Formula  Space group  experiment  Method  Formation energy [eV/atom]
tetragonal Pt8V  #139  -  DFT (PBEsol)  -0.28
monoclinic AsGaO4  #14  AsGaO4 (P3121): formation enthalpy -240.6 kcal/mol (298 K)  r2SCAN meta-GGA  -1.62
Sr4SiTeSe  Cc  -  r2SCAN+rVV10  -1.41
2H-NbTe2  #194  -  rev-vdW-DF2  -0.44
trigonal C15FeSi16  #156  -  r2SCAN meta-GGA  -0.10
AlOBr  Pca21  -  HSE06+D3  -2.29
cubic TaW  #227  -  r2SCAN meta-GGA  -0.07
tetragonal Al2Be2CaN4  #83  -  r2SCAN meta-GGA  -1.37
monoclinic AlMoO12P3  #14  -  r2SCAN meta-GGA  -2.43
soda niter (NNaO3)  -  formation enthalpy -466.68 kJ/mol, or -0.96736 eV/atom (298 K)  r2SCAN+rVV10  -1.05
monoclinic Cu2HfI6  #14  -  r2SCAN+D4  -0.66
tetragonal CoGa5Tm  #123  -  r2SCAN meta-GGA  -0.45
Cd2ZnTe3  Cc  -  r2SCAN+rVV10  -0.52
λ-BLaO3  -  -  HSE06 hybrid DFT  -3.22
triclinic Pt11Sn12Te12Zn  #1  -  r2SCAN+rVV10  -0.52
TlPo2  Pnnm  -  r2SCAN+rVV10  -0.01
trigonal C8H  #164  -  r2SCAN+rVV10  0.03
zircon-type LuVO4  I41/amd  -  r2SCAN meta-GGA  -3.25
rhombohedral AlMgN3Zn2  #160  -  r2SCAN meta-GGA  -0.67
monoclinic Co16O32PdSr7  #6  -  r2SCAN+U  -1.65
Ta2CTe2  R-3m  -  rev-vdW-DF2  -0.44
monoclinic AlBr5Hg2  #4  -  r2SCAN+rVV10  -0.86
triclinic GeKO5Ta  #2  -  r2SCAN meta-GGA  -2.50
tetragonal Li6MgTe4  #137  -  optB86b-vdW  -1.01
tetragonal ISbZn2  #122  -  r2SCAN+rVV10  -0.24
hexagonal GdHS  #187  -  r2SCAN meta-GGA  -1.74
Ac3BiO  Pm-3m  -  r2SCAN+rVV10  -1.47
K2SbOF5  P21/m  -  r2SCAN meta-GGA  -2.64
rhombohedral Al2CdS2Se2  #166  -  HSE06+D3  -0.94
cubic Ni12Si  #204  -  r2SCAN meta-GGA  0.01
monoclinic In2Ni5Zn3  #12  -  r2SCAN meta-GGA  -0.16
monoclinic N3PaSr2  #12  -  r2SCAN+rVV10  -1.56